Computed values

Ag5PO4Se (P4/nmm, No. 129), Sb_P defect, 1/4 substitution
functional: PET-OMAD-S (machine-learned potential)
substitution energy: 4.76 eV

NiZnAs (F-43m), In substituting for Zn, 1 in 8
functional: GGA-PBEsol
substitution energy: 0.34 eV

Zn7S3Se4 (R3m), Bi substituting for Se (site 2 of 4), 1 in 12
functional: MACE-MPA-0 (machine-learned potential)
substitution energy: 2.52 eV

Cd2Zn3S2Se3 (Imm2, No. 44), Sb_Zn defect (next to 2 S and 2 Se), 1/9 substitution
functional: r2SCAN+D4
substitution energy: 3.36 eV

MnFeCo3Ni3 (Pmmm, No. 47), substitutional vanadium impurity at the manganese site, 1/4 substitution
functional: MACE-MPA-0 (machine-learned potential)
substitution energy: -0.56 eV

γ-Ti3O5 (C2/c, No. 15), substitutional vanadium impurity at the titanium site (site 2 of 2), 1/12 substitution
functional: HSE
remark: doubtful: it includes the strain energy of another functional's geometry
substitution energy: -1.50 eV

HfVMn4 (F-43m, No. 216), Y_Hf defect, 1/4 substitution
functional: GGA-PBEsol
substitution energy: 1.77 eV

NiTiO3 (R3c, No. 161), F_O defect, 1/24 substitution
functional: r²SCAN
remark: not the ground state
substitution energy: 0.32 eV